At the HSE06 level, FeAlH6 in R-3 shows an energy of formation of 0.17 eV/atom.
At the PET-MAD-S 1.6 (machine-learned potential) level, GaB2P3 in No. 156 shows an energy of formation of -0.28 eV/atom.
According to r2SCAN+D3(BJ)-ATM, Ta2Ti5 in I4/mmm has an energy of formation of 0.10 eV/atom.
At the r2SCAN level, lithium calcium magnesium bromide (Li2CaMgBr6) in No. 146 shows an energy of formation of -1.99 eV/atom.
At the r2SCAN+rVV10 level, ZrV2CN2 in Imm2 shows an energy of formation of -1.17 eV/atom.
At the r2SCAN level, Ga2AlB2Sb5 in R3m shows an energy of formation of 0.14 eV/atom.
At the rSCAN level, LaPt in P63/mmc shows an energy of formation of -1.22 eV/atom. As measured, LaPt (Cmcm) has a formation enthalpy of -199 kJ/mol (298 K, high temperature calorimetry).
At the r2SCAN level, indium gallium aluminum antimonide (In3GaAlSb5) in No. 160 shows an energy of formation of -0.23 eV/atom.
According to PET-OMAD-S+D3(BJ) (machine-learned potential), HfTiS4 in P2/m has an energy of formation of -1.57 eV/atom.
According to PET-OMAD-S (machine-learned potential), TiMo2Si2C5 in No. 160 has an energy of formation of 0.11 eV/atom.
According to HSE06, Au7Ga intermetallic in No. 225 (remark: doubtful: it includes the strain energy of another functional's geometry) has an energy of formation of -0.04 eV/atom.
According to r2SCAN+D3(BJ), BaHfN2 in I-42d has an energy of formation of -1.55 eV/atom.
At the PBEsol level, Mo2RuNi intermetallic in No. 25 shows an energy of formation of 0.02 eV/atom.
According to r2SCAN, cadmium zinc telluride (CdZn2Te3) in No. 157 has an energy of formation of -0.55 eV/atom.
At the r2SCAN level, titanium niobium vanadium nitride (TiNbVN3) in No. 8 shows an energy of formation of -1.38 eV/atom.
According to r2SCAN, ZrHfZn intermetallic in No. 107 has an energy of formation of -0.20 eV/atom.
At the r2SCAN level, Hf4GeC2S in No. 187 shows an energy of formation of -1.21 eV/atom.
At the rVV10 level, BiGaO3 in R-3 (remark: doubtful: it relaxed to a cell whose proportions differ from the given one's by over 8%) shows an energy of formation of -1.59 eV/atom.
At the r2SCAN level, Hg2Zn3SSe4 in No. 160 shows an energy of formation of -0.59 eV/atom.
At the vdW-DF2 level, magnesium silicide (MgSi2) in No. 166 shows an energy of formation of 0.12 eV/atom.
At the RPA@r2SCAN level, RhGe2 in Fm-3m shows an energy of formation of -0.23 eV/atom.
At the PBEsol level, TaW3 intermetallic in No. 71 shows an energy of formation of -0.09 eV/atom.
According to r2SCAN, Ca2Co4B4ON in Cmmm has an energy of formation of -0.79 eV/atom.
According to SevenNet-l3i5 (machine-learned potential), Y6Zn3AlGa2 intermetallic in No. 71 has an energy of formation of -0.48 eV/atom.
According to WC, Pt2Mo-type MoNi2 (remark: doubtful: it includes the strain energy of another functional's geometry) has an energy of formation of -0.10 eV/atom.
At the SCAN level, hafnium zirconium titanium nitride (Hf2ZrTiN4) in No. 156 (remark: doubtful: it includes the strain energy of another functional's geometry) shows an energy of formation of -1.90 eV/atom.
At the PBEsol+D3(BJ) level, InGa3P2Sb2 in No. 6 (remark: doubtful: it includes the strain energy of another functional's geometry) shows an energy of formation of -0.09 eV/atom.
At the AM05 level, hafnium zirconium molybdenum nitride (HfZr2MoN4) in No. 47 (remark: doubtful: it includes the strain energy of another functional's geometry) shows an energy of formation of -1.63 eV/atom.
According to MS1, MoSiC2 in No. 156 has an energy of formation of 0.27 eV/atom.
According to MS-B86bl, strontium gold copper germanide (SrAuCuGe2) in No. 119 has an energy of formation of -0.47 eV/atom.
According to HSE06, molybdenum gallium oxide (MoGaO3) in No. 11 (remark: not the ground state) has an energy of formation of -1.68 eV/atom.
At the LDA level, Ca8N2P2TeSe in No. 38 (remark: doubtful: it includes the strain energy of another functional's geometry) shows an energy of formation of -1.42 eV/atom.